DFT results

At the r2SCAN level, hexagonal NdRhIn [P-62m] shows an unscreened free-carrier plasma energy ħω_p of 3.37 eV, a lowest of the three principal unscreened plasma energies of 2.83 eV, a lowest plasmon energy of 12.84 eV, a solar absorptance at zero transmittance of 41 %, a visible transmittance T_vis at a film thickness of 10 nm of 23 % and a hyperbolic spectral bandwidth Δ(ħω) of 0.00 eV. According to r2SCAN, tetragonal Ag4Zn3Ga [P4/mmm] has an average QTAIM charge of Ag of -0.28 e, an average QTAIM charge of Zn of 0.31 e and an average QTAIM charge of Ga of 0.18 e.